First-principles data

Pt<sub>2</sub>SSe<sub>2</sub>Te (P2<sub>1</sub>) was studied in DFT-HSE06 (remark: doubtful), where its direction-averaged hole mass m<sub>h</sub> (harmonic mean) equals 0.704 m_0.
Within DFT-r2SCAN, strontium nickelate (SrNiO<sub>3</sub>) (P6<sub>3</sub>mc) is found to have a direction-averaged hole mass m<sub>h</sub> (harmonic mean) of 4.048 m_0.
Within LAK, SrPb2Te3 (P-3m1) is found to have a direction-averaged hole mass m<sub>h</sub> (harmonic mean) of 0.267 m_0.
Within r2SCAN+D3(BJ)-ATM, In4GaP2As3 (C2) is found to have a direction-averaged hole mass m<sub>h</sub> (harmonic mean) of 0.114 m_0.
Within mTASK, Ca6Si2SO (C2/m) is found to have a direction-averaged hole mass m<sub>h</sub> (harmonic mean) of 0.357 m_0.
Within DFT-r2SCAN, GaAl4As3Sb2 (I-4m2) is found to have a direction-averaged hole mass m<sub>h</sub> (harmonic mean) of 0.209 m_0.
Within DFT-r2SCAN, Cd<sub>2</sub>PbSe<sub>3</sub> (C2/c) (remark: doubtful: the gap is so narrow that the bands may be inverted) is found to have a direction-averaged hole mass m<sub>h</sub> (harmonic mean) of 0.276 m_0.
Within rVV10, a sheet of PtTeSe4 (P-1) (2 layers) (remark: doubtful) is found to have a direction-averaged hole mass m<sub>h</sub> (harmonic mean) of 0.567 m_0.
Within r2SCAN+rVV10, MoPtS<sub>6</sub>Sn (P312) (remark: doubtful: the gap is so narrow that the bands may be inverted) is found to have a direction-averaged hole mass m<sub>h</sub> (harmonic mean) of 0.643 m_0.
Cl<sub>2</sub>In<sub>2</sub>SSb<sub>4</sub>Se<sub>7</sub> (P1) was studied in DFT-PBEsol (remark: doubtful), where its direction-averaged hole mass m<sub>h</sub> (harmonic mean) equals 0.371 m_0.
GaAl2PSb2 (Imm2) was studied in DFT (LDA), where its direction-averaged hole mass m<sub>h</sub> (harmonic mean) equals 0.143 m_0.
Within MS0, K<sub>2</sub>O<sub>4</sub>PTl (I-42m) (remark: doubtful) is found to have a direction-averaged hole mass m<sub>h</sub> (harmonic mean) of 5.085 m_0.
Within MGGAC, a two-dimensional structure of Hf<sub>2</sub>S<sub>4</sub>Se<sub>2</sub>Zr (Cm) (1 layer) is found to have a direction-averaged hole mass m<sub>h</sub> (harmonic mean) of 0.267 m_0.
Within TASK, NaHg2GaO4 (I-42m) is found to have a direction-averaged hole mass m<sub>h</sub> (harmonic mean) of 0.702 m_0.
HgIn<sub>4</sub>P<sub>4</sub>S (R3m) was studied in HLE17, where its direction-averaged hole mass m<sub>h</sub> (harmonic mean) equals 0.195 m_0.
Ir<sub>2</sub>K<sub>2</sub>Se<sub>3</sub>Te (Cm) was studied in HLE17, where its direction-averaged hole mass m<sub>h</sub> (harmonic mean) equals 1.149 m_0.